We ran DFT-r2SCAN on TaCo3Ru4 (P-6m2) and found that its bulk modulus K is 232 GPa.

We ran DFT-r2SCAN on HfZr3Re6Zn2 (P3m1, #156) (remark: the magnetic order is undecided) and found that its magnetization M is 0.02 μB/atom.